monoclinic NaMoSiO5 (C2/c)
functional: r²SCAN+U
effective density of states for holes at T = 300 K: 4.7e+19 cm^-3
energy offset ΔE to the next same-spin valence band: 0.00 eV
separation of the valence-band edges of the two spin channels: 1.82 eV